[B2GP-PLYP-D3(BJ)//ωB97X-D3(BJ)] gas-phase dissociative electron attachment e⁻ + CuCp(CO) → Cu(CO) + Cp⁻ (remark: not checked against measurements): Eth (thermochemical, 0 K) = 2.27 eV
[PBE0-D3(BJ)//ωB97X-D3(BJ)] dissociative ionization of gaseous RuCl2(NH2) into RuCl(NH2) + Cl⁺ + 2 e⁻ by electron impact (remark: not checked against measurements): Eth (thermochemical, 0 K) = 16.09 eV
[CCSD(T)//ωB97X-D3(BJ)] polar dissociation of an isolated MoHCl2 molecule to MoCl2⁺ and H⁻ by electron impact (remark: not checked against measurements): Eth (thermochemical, 0 K) = 10.36 eV
[ωB97M-V//ωB97X-D3(BJ)] dissociative ionization of gaseous SnOBr into SnO + Br⁺ + 2 e⁻ by electron impact (remark: not checked against measurements): Eth (thermochemical, 0 K) = 13.11 eV
[ωB97M-V//ωB97X-D3(BJ)] gas-phase dissociative ionization e⁻ + GeMe3Et → GeMe2Et⁺ + CH3 + 2 e⁻ (remark: not checked against measurements): Eth (thermochemical, 0 K) = 9.59 eV
[ωB97M-V//ωB97X-D3(BJ)] dissociative ionization of gaseous CCl4 into CCl3 + Cl⁺ + 2 e⁻ by electron impact: Eth (thermochemical, 0 K) = 15.91 eV
[B2GP-PLYP-D3(BJ)//ωB97X-D3(BJ)] the gas-phase dissociative electron attachment e⁻ + VO2Cl → VOCl⁻ + O (remark: not checked against measurements): Eth (thermochemical, 0 K) = 4.49 eV
[ωB97M-V//ωB97X-D3(BJ)] the gas-phase dissociative ionization e⁻ + HfCl4(py) → HfCl3(py) + Cl⁺ + 2 e⁻, py: pyridine (remark: not checked against measurements): Eth (thermochemical, 0 K) = 17.78 eV
[PBE0-D3(BJ)//ωB97X-D3(BJ)] gas-phase dissociative ionization e⁻ + GeMe3(OiPr) → GeMe2(OiPr) + CH3⁺ + 2 e⁻ (remark: not checked against measurements): Eth (thermochemical, 0 K) = 13.29 eV
[B2GP-PLYP-D3(BJ)//ωB97X-D3(BJ)] the gas-phase ion-pair formation e⁻ + SiBrI3 → SiI3⁺ + Br⁻ + e⁻ (remark: not checked against measurements): Eth (thermochemical, 0 K) = 7.46 eV
[ωB97M-V//ωB97X-D3(BJ)] the gas-phase ion-pair formation e⁻ + Ga(allyl) → Ga⁺ + allyl⁻ + e⁻ (remark: not checked against measurements): Eth (thermochemical, 0 K) = 7.68 eV
[r2SCAN-D4//ωB97X-D3(BJ)] gas-phase DEA reaction TiF2(NH2) + e⁻ → TiF(NH2)⁻ + F (remark: not checked against measurements): Eth (thermochemical, 0 K) = 6.09 eV